Computed values

| compound | space group | method | unscreened plasma frequency [eV] | root-mean-square Fermi velocity [×10⁵ m/s] | figure of merit ρ0λ [×10⁻¹⁶ Ω m²] | lowest free-carrier plasma energy [eV] | largest principal plasma frequency [eV] | product of bulk resistivity and mean free path (ρ0λ) along the optimal axis [×10⁻¹⁶ Ω m²] |
|---|---|---|---|---|---|---|---|---|
| Cu5ZnGaAl2 | Cmc21 | r²SCAN | 5.75 | 7.72 | 12.4 | 4.68 | 6.32 | 10.5 |
| Bi₅Al₄Ba₅ | P4nc, no. 104 | r2SCAN+rVV10 | 1.08 | 1.61 | 71.1 | 1.03 | 1.11 | 68.8 |
| GaFe₄Mn | P-1, no. 2 | r²SCAN | 4.60 | 4.17 | 13.2 | 4.05 | 5.00 | 11.4 |
| YAsO | Imm2, no. 44 | r²SCAN | 3.65 | 8.79 | 37.4 | 1.06 | 5.47 | 19.0 |
| ZnRh₃La₂P₄ | P-4m2, no. 115 | r²SCAN | 4.05 | 5.88 | 18.3 | 2.47 | 4.64 | 14.1 |
| RbYbInTe3 | Cmcm | r2SCAN+rVV10 | 1.17 | 1.71 | 121 | 0.18 | 1.79 | 52.0 |
| ZnSrSi | P6₃/mmc, no. 194 | r²SCAN | 2.38 | 4.59 | 43.6 | 1.57 | 2.69 | 36.2 |
| RuMn₂Sr₆O₁₂ | C2/m, no. 12 | r2SCAN+U | 1.04 | 3.44 | 173 | 0.02 | 1.34 | 110 |